Computed values

interstitial O atom close to the interface of amorphous HfO2 with single-layer WS2, 0.1 Å into the monolayer WS2 from interface 1, bonded to 1 S at charge 0, bonded to 1 H + 1 Hf at charge -2 by HISS (remark: one site in one model; the defect moves or rebonds away from this site; the same calculation in HSE06 missed its lab check) → trap level Et(0/-2) measured from EV of the WS2 monolayer 1.15 eV